Q: What does r2SCAN+rVV10 give for triclinic C16H11F3N2O3 (space group P-1, triclinic)?
A: The average partial charge on carbon by Bader partitioning is 0.31 e, the average partial charge on hydrogen by Bader partitioning is 0.08 e, the average partial charge on oxygen by Bader partitioning is -1.04 e, the average partial charge on nitrogen by Bader partitioning is -0.35 e and the average partial charge on fluorine by Bader partitioning is -0.68 e.

Task: estimate the r2SCAN result for tetragonal ZrNiBN (space group P4/nmm, tetragonal).
Answer: width of the hyperbolic region 0.00 eV and mean interband ε″ (800–2500 nm) 20